First-principles data

clean Si(111) 2×2 adatom reconstruction, band of the symmetric Si-H stretch of SiH2 bonded to Cl and Si (one mode per cell) at the reacting site after the step SiH2Cl2(g) → SiH2Cl* + Cl* (at an adatom and the nearest rest atom (bare Si and bare Si)), 1.5 nm² per periodic cell; PBEsol (remark: not checked against measurements; the product may have lower forms); infrared intensity per cell for polarization perpendicular to the surface: 5.3 km/mol
SiCl4 on Si-terminated TaSi2(10-12) with 11.8 preadsorbed Si atoms per nm², slab cell with a surface area of 1.53 nm²; r2SCAN+rVV10//rev-vdW-DF2 (remark: the same calculation in rev-vdW-DF2 missed its lab check on clean surfaces); adsorption energy (negative values indicate binding): -0.48 eV; change in adsorbate binding energy from the clean surface (positive = weakened, negative = strengthened): -0.06 eV
C/Rh(100) adlayer system with atomic C, slab cell with a surface area of 1.16 nm²; r2SCAN+rVV10//rev-vdW-DF2 (remark: the surface itself rearranges; the thin slab's top layer has slid); average formation energy per adsorbate with respect to CH4 and H2 gases, 13.8 adsorbates/nm²: 1.48 eV; average formation energy per adsorbate with respect to CH4 and H2 gases, 17.2 adsorbates/nm²: 1.65 eV
amorphous multicomponent oxide with In, Ga and Zn cations in a mole ratio of 1:4:1, O atom (bonded to 2 In and 1 Ga at 1.85 to 2.13 Å), quenched structure 8, no defects; LAK on r2SCAN geometries (remark: such values missed their lab check; a learned potential made the glass); C_Q (e²qQ/h) of ¹⁷O: 4.52 MHz
the reaction CH2C(C)CH* → CH2CC* + CH* on Al/Cu-terminated θ-CuAl2(101); harmonic transition-state theory on RPBE//rev-vdW-DF2; log10 of the forward rate constant in s⁻¹ at 200 °C: -1.5; log10 of the forward rate constant in s⁻¹ at 300 °C: 1.1; log10 of the forward rate constant in s⁻¹ at 400 °C: 2.9; log10 of the reverse reaction rate per site in s⁻¹ at unit coverages and 300 °C: 6.5
free-standing β-Ga2O3 (100) slab (C2/m phase) with 6 cation layers, indexed on a 12.2 × 3.0 × 5.8 Å cell, 2×1 cell, bare, doped with 2 N for O and 1 O vacancy per 35 Å² cell, dopants in the outermost cation layer; PBEsol on r2SCAN+rVV10 geometries (remark: not checked against measurements); dissolution energy of N from NH3 with formation of H2O: 1.998 eV per N; doping-induced change in the vacuum level difference (dopant-side surface minus opposite surface): 0.62 eV
cubic ordered Mg0.75Cd0.25Te (No. 215), interstitial Zn atom, ordered compound, μi set to the pure elements; r2SCAN+rVV10 with HSE06 band edges (remark: a lower state may be missing; not checked against measurements); E_form (EF at midgap): 1.31 eV; most stable charge state with the Fermi level at midgap: 2 e
diamond (C), S on a lattice site complexed with an interstitial H atom, total magnetic moment 0 μB for q = +1 and 1 μB for q = 0; HSE06 (remark: such values missed their lab check); emission bandwidth at 0 K for hole capture by a center of charge 0: 0.45 eV